Calculated properties

With HSE06, we obtain for C on O's site next to Ca on Hf's site in monoclinic HfO2 (P21/c) (remark: the host may rearrange around C_O–Ca_Hf(+4); the host may rearrange around C_O(+6); C_O(+6) may not be converged; the host may rearrange around Ca_Hf(0)) a binding energy (positive if they attract) (Fermi level at the host's own trapped hole's level) of 1.18 eV.
With PBE0, we obtain for the N_{O}–C_{O} center in beta-Ga₂O₃ (C2/m, No. 12) (remark: the host may rearrange around C_O(+2)) a binding energy (positive if they attract) (C_O(+2) + N_O(-1) → C_O–N_O(+1)) of 2.72 eV.
With PBE0, we obtain for the Mg_{Zr}–Cl_{O} center in monoclinic ZrO₂ (remark: the host may rearrange around Cl_O–Mg_Zr(+1)) a binding energy (positive if they attract) (Cl_O(+1) + Mg_Zr(0) → Cl_O–Mg_Zr(+1)) of 1.33 eV.